Calculated properties

C₂HfNb (P4/mmm), neutral Hf vacancy, 32-atom cell, from the pure elements by MACE-MPA-0 (machine-learned potential) => defect formation energy 7.07 eV
rock-salt TiC (Fm-3m), (001) surface, 6.4 Å film by DFT-r2SCAN => surface energy 1.83 J/m2; vs experiment: TiC (Fm-3m): mean surface energy 1.19 J/m² (polycrystal)
AlGa2P3 (Cmc21) by MACE-MPA-0 (machine-learned potential) => energy of mixing from GaP and AlP in the P63mc structure 3.209 meV/atom
CaZnBiF (P4/nmm), (100) surface, 8.4 Å film by HSE06@PBE => electron affinity 2.37 eV
antimony(III) telluride, Si replacing Sb in a sheet, 12.5% Si by DFT-PBE (remark: doubtful) => net spin moment of the cell 0.326 μB, largest spin moment on one atom 0.031 μB
InScSe₃ (P3m1), two-dimensional crystal, 1 layer by DFT (LDA) (remark: doubtful) => ionization energy 4.93 eV
CoNiSi2 (Pmc21), (010) surface, 5.8 Å film by DFT-r2SCAN (remark: doubtful: it includes the strain energy of another functional's geometry) => surface energy 3.22 J/m2
villiaumite (sodium fluoride), neutral interstitial Li, 32-atom cell by DFT-PBEsol => largest shift of a host atom 0.339 Å
CrS₄Ti (P2/m), two-dimensional crystal, 2 layers by HSEsol => net moment 0.38 μB/atom
ordered Sn₀.₅Si₀.₅C (Cm) by DFT-PBE => volume 13.2 Å³/atom
ordered Si₁.₅Ge₀.₅C (C222₁) by PET-OMAD-S (machine-learned potential) => elastic Debye temperature 757.8 K
Hf3W3C5 (Cm), neutral W vacancy (site 2 of 2), 33-atom cell by DFT-r2SCAN => mean outward shift of the defect site's first shell of neighbours 0.046 Å, largest shift of a host atom 0.129 Å